Calculated properties

Compound  Space group  Functional  States at the Fermi level [per eV per atom]
La2Au2Sb  P4/mbm  r²SCAN+rVV10  0.44
LaY2Rh  Cmcm  DFT (r2SCAN)  1.14
Tl3Pu2Br8  C2/m  r²SCAN+U  0.41
MnFe4Ru  F-43m  DFT (r2SCAN)  0.75